Calculated properties

When a surface Ru atom (bonded to 6 Al and 4 Ru, and to P of the adsorbate; 0.1 Å above the adsorbate-free surface's top heavy atom) beside intact adsorbed PH3 on clean RuAl(110) (adsorbate coverage of 1.00 per nm²) is calculated with PBEsol ΔSCF on r2SCAN+rVV10 geometries (remark: its lab check passed, but had no case like this; at best metastable, as a reacted form is lower), the Ru 3d5/2 chemical shift referenced to the substrate's own Ru 3d5/2 line is 0.24 eV.
We ran PBEsol ΔSCF on r2SCAN+rVV10 geometries on a Ru atom (in C14H17Ru; bonded to 6 C, and to 3 Ir of the surface) of reacted Ru(EtCp)2 (split into C14H17Ru (on Ir) and H (on Ir)) on bare Ir(111) (coverage 0.98 per nm²) (remark: not checked against measurements; other products may be lower; less sure for a transition metal in a compound) and found that its core-level Ru 3d5/2 binding-energy shift (relative to Ru bonded to 10 C in gaseous Ru(EtCp)2, after adding the adsorbate-free surface's work function) is 0.11 eV.
We ran RPBE ΔSCF on r2SCAN+rVV10 geometries on a Ru atom (in C5H5Ru; bonded to 5 C, and to 4 Pt of the surface) of the adsorbed product of the step RuCp2 → Ru(C5H5)* + C5H5* on pristine Pt(111) (adsorbate coverage of 0.94 per nm²) (remark: not checked against measurements; the program warned about the relaxation's electronic state; the product may have lower forms; less sure for a transition metal in a compound) and found that its core-level Ru 3d5/2 binding-energy shift (relative to Ru bonded to 10 C in gaseous RuCp2, after adding the adsorbate-free surface's work function) is -0.46 eV.
We ran RPBE ΔSCF on r2SCAN+rVV10 geometries on a Ru atom (bonded to 7 C, and to 3 W of the surface) of intact adsorbed (2,4-dimethylpentadienyl)(ethylcyclopentadienyl)ruthenium on pristine W(110) (adsorbate coverage of 0.88 per nm²) (remark: not checked against measurements; partly dissociated, with a bond stretched by over 18%; less sure for a transition metal in a compound) and found that its core-level Ru 3d5/2 binding-energy shift (relative to Ru bonded to 10 C in gaseous Ru(EtCp)(dmpd), after adding the adsorbate-free surface's work function) is -0.77 eV.
We ran r2SCAN ΔSCF on r2SCAN+rVV10 geometries on a Ru atom (bonded to 10 C) of gaseous (2,4-dimethylpentadienyl)(ethylcyclopentadienyl)ruthenium (Ru(EtCp)(dmpd)) (isolated molecule) (remark: its lab check passed, but lacked some of these elements; less sure for a transition metal in a compound) and found that its core-level Ru 3d5/2 binding-energy shift (relative to Ru bonded to 10 C in gaseous RuCp2) is -0.15 eV, its initial-state part of the Ru 3d5/2 shift (relative to Ru bonded to 10 C in gaseous RuCp2) is 0.15 eV and its final-state (screening) part of the Ru 3d5/2 shift (relative to Ru bonded to 10 C in gaseous RuCp2) is -0.30 eV.
We ran PBEsol ΔSCF on r2SCAN+rVV10 geometries on a Ru atom (bonded to 10 C) of gaseous (benzene)(1,3-cyclohexadiene)ruthenium (Ru(C6H6)(chd)) (molecule in vacuo) (remark: its lab check passed, but lacked some of these elements; less sure for a transition metal in a compound) and found that its core-level Ru 3d5/2 binding-energy shift (relative to Ru bonded to 10 C in gaseous RuCp2) is -0.38 eV.
When a Ru atom (in C9H10O3Ru; bonded to 4 C and O, and to 2 Ru of the surface) of reacted tricarbonyl(2,3-dimethylbutadiene)ruthenium (split into C8H10O2Ru (on Ru) and CO (on Ru)) on bare Ru(0001) (coverage 0.99 per nm²) is calculated with r2SCAN ΔSCF on r2SCAN+rVV10 geometries (remark: not checked against measurements; other products may be lower; less sure for a transition metal in a compound), the core-level Ru 3d5/2 binding-energy shift (relative to Ru bonded to 7 C in gaseous Ru(dmbd)(CO)3, after adding the adsorbate-free surface's work function) is -2.10 eV, the initial-state part of the Ru 3d5/2 shift (relative to Ru bonded to 7 C in gaseous Ru(dmbd)(CO)3, after adding the adsorbate-free surface's work function) is 0.37 eV and the final-state (screening) part of the Ru 3d5/2 shift (relative to Ru bonded to 7 C in gaseous Ru(dmbd)(CO)3, after adding the adsorbate-free surface's work function) is -2.47 eV.
We ran PBEsol ΔSCF on r2SCAN+rVV10 geometries on a Ru atom (bonded to 4 O) of intact adsorbed RuO4 on Mo(110) surface with a 1/2 ML (2×1) oxygen overlayer in threefold sites (adsorbate coverage of 0.89 per nm²) (remark: not checked against measurements; partly dissociated, with a bond stretched by over 18%; at best metastable, as a reacted form is lower; a bond of the surface opens; less sure for a transition metal in a compound) and found that its Ru 3d5/2 binding energy shift relative to Ru bonded to 4 O in gas-phase RuO4, with the work function of the adsorbate-free surface added is -8.68 eV.